First-principles data

At the DFT-PBE level, ordered In$_{0.25}$Ga$_{0.5}$Al$_{0.25}$As in No. 8 shows a Voigt–Reuss–Hill shear modulus of 35.00 GPa, a Hill-averaged Young's modulus of 87.33 GPa, a polycrystalline Poisson's ratio ν (Hill average) of 0.248, a Vickers hardness (empirical model) of 5.285 GPa, a polycrystalline longitudinal sound velocity of 4.653 km/s and a transverse acoustic velocity v$_T$ in polycrystalline form of 2.695 km/s.

At the PET-OMAD-S (machine-learned potential) level, AuCuSb$_2$ in No. 164 shows a Voigt–Reuss–Hill shear modulus of 23.86 GPa, a Hill-averaged Young's modulus of 65.84 GPa, an elastic stiffness constant C$_{11}$ of 121.0 GPa, an elastic stiffness constant C$_{12}$ of 77.12 GPa, an elastic stiffness constant C$_{13}$ of 69.46 GPa and an elastic stiffness constant C$_{33}$ of 148.9 GPa.

According to DFT-PBE, B1 InN has a Voigt–Reuss–Hill shear modulus of 94.87 GPa, a Hill-averaged Young's modulus of 237.4 GPa, an elastic stiffness constant C$_{11}$ of 250.2 GPa, an elastic stiffness constant C$_{12}$ of 113.5 GPa, an elastic stiffness constant C$_{44}$ of 118.2 GPa and a polycrystalline Poisson's ratio ν (Hill average) of 0.251.

At the PET-OMat-S (machine-learned potential) level, W$_2$TaMo in No. 40 shows a Voigt–Reuss–Hill shear modulus of 103.2 GPa, a Hill-averaged Young's modulus of 271.6 GPa, a maximum phonon frequency at Γ (simulation cell) of 234.9 cm-1, a ΔH$_{mix}$ relative to WMo (Ama2) and WTa (Ama2) of -12.16 meV per atom, a polycrystalline Poisson's ratio ν (Hill average) of 0.316 and a polycrystalline longitudinal sound velocity of 4.912 km/s.

At the SevenNet-l3i5 (machine-learned potential) level, ordered Cd$_{0.25}$Zn$_{0.75}$O in No. 38 shows a Voigt–Reuss–Hill shear modulus of 26.18 GPa and a Hill-averaged Young's modulus of 72.67 GPa.

At the PET-MAD-S 1.6+D3(BJ) (machine-learned potential) level, In$_5$AlAs$_6$ in No. 8 shows a Voigt–Reuss–Hill shear modulus of 26.38 GPa, a Hill-averaged Young's modulus of 68.96 GPa, a polycrystalline Poisson's ratio ν (Hill average) of 0.307 and a Vickers hardness (empirical model) of 3.984 GPa.

According to PET-MAD-S 1.6 (machine-learned potential), Al$_2$B$_2$N$_3$P in No. 8 has a Voigt–Reuss–Hill shear modulus of 65.98 GPa, a Hill-averaged Young's modulus of 173.0 GPa, a polycrystalline Poisson's ratio ν (Hill average) of 0.311, a polycrystalline longitudinal sound velocity of 9.312 km/s, a transverse acoustic velocity v$_T$ in polycrystalline form of 4.877 km/s and a Debye temperature Θ$_D$ from the average sound velocity of 727.7 K.

At the Stillinger-Weber (force field) level, ordered Zn$_{0.5}$Cd$_{0.25}$Hg$_{0.25}$S in No. 111 shows a Voigt–Reuss–Hill shear modulus of 27.61 GPa, a Hill-averaged Young's modulus of 73.85 GPa, a maximum phonon frequency at Γ (simulation cell) of 445.5 cm-1, a ΔH$_{mix}$ relative to CdHg$_3$S$_4$ (P$\bar{4}$3m) and Zn$_3$CdS$_4$ (P$\bar{4}$3m) of 10.84 meV per atom, a polycrystalline Poisson's ratio ν (Hill average) of 0.337 and a polycrystalline longitudinal sound velocity of 4.590 km/s.